DFT results

1. Zn2GaV3O8 (space group R-3): r2SCAN+U mean spins with what they induce (V) 2 μB
2. Y2Cu3Zn4Al (space group P-4m2): r2SCAN plasma frequency 5.94 eV, rms Fermi velocity 6.86 ×10⁵ m/s, resistivity times mean free path 9.88 ×10⁻¹⁶ Ω m², lowest plasma frequency 4.36 eV, highest plasma frequency 6.59 eV, resistivity times mean free path along best axis 8.00 ×10⁻¹⁶ Ω m²
3. V6PdGe (space group Pm-3): r2SCAN field gradient Vzz (V) -1.92 ×10²¹ V/m², field gradient's asymmetry (V) 0.84, quadrupole coupling size (V) 2.41 MHz, highest NQR line (V) 0.477 MHz, field gradient Vzz (Pd) 1.61 ×10²¹ V/m², field gradient's asymmetry (Pd) 0.00
4. C16H11NOS (space group Cc): r2SCAN+rVV10 formation energy -0.01 eV per atom
5. KMnP (space group P4/nmm): r2SCAN bulk over shear modulus 1.35, longitudinal sound speed 4.52 km/s, transverse sound speed 2.76 km/s, mean sound speed 3.05 km/s, Debye temperature 320 K, minimum lattice thermal conductivity 0.70 W/(m K)
6. UAmS3 (space group Pnma): r2SCAN formation energy -2.06 eV per atom
7. CuHgInTe3 (space group Cm): HSE06 + SOC electron effective mass 0.05 electron masses
8. CsTl2PuCl6 (space group P21/c): r2SCAN+U magnetisation 0.16 T
9. BaCu2Al (space group R-3m): r2SCAN elastic constant (C11) 126 GPa, elastic constant (C12) 42.2 GPa, elastic constant (C13) 17.7 GPa, elastic constant (C33) 92.5 GPa, elastic constant (C44) 8.8 GPa, elastic constant (C14) -3.5 GPa
10. La2YCo2B2N3 (space group I4/mmm): r2SCAN field gradient Vzz (La) -1.14 ×10²¹ V/m², field gradient's asymmetry (La) 0.00, quadrupole coupling size (La) 5.69 MHz, highest NQR line (La) 1.22 MHz, field gradient Vzz (Y) -5.80 ×10²¹ V/m², field gradient's asymmetry (Y) 0.00
11. La5Sn3Br (space group P63/mcm): r2SCAN electrons per atom (filled shells, Sn 5p) 3.0, band centre from the Fermi level (filled shells, Sn 5p) -1.49 eV, electrons per atom (filled shells, Br 4p) 5.1, band centre from the Fermi level (filled shells, Br 4p) -6.00 eV
12. KBiMgF6 (space group P-31c): r2SCAN mean Bader charge (K) 0.91 e, mean Bader charge (Bi) 2.24 e, mean Bader charge (Mg) 1.79 e, mean Bader charge (F) -0.82 e
13. RhRuNbO6 (space group P-31c): r2SCAN plasma frequency 1.64 eV, rms Fermi velocity 1.90 ×10⁵ m/s, resistivity times mean free path 37.5 ×10⁻¹⁶ Ω m², lowest plasma frequency 1.34 eV, highest plasma frequency 2.11 eV, resistivity times mean free path along best axis 23.7 ×10⁻¹⁶ Ω m²
14. BaPt (space group Cmcm): r2SCAN colour CIELAB (L*) 72, colour CIELAB (a*) -2, colour CIELAB (b*) 0.00, colour CIELAB (C*) 2
15. Ru2NbGe (space group I4/mmm): r2SCAN mean Bader charge (Ru) -0.66 e, mean Bader charge (Nb) 1.33 e, mean Bader charge (Ge) -0.01 e
16. ordered NaSe0.75S0.25 (space group P3m1): r2SCAN shifted to the HSE06 gap refractive index at 589 nm (across c) 1.95, refractive index at 589 nm (along c) 2.81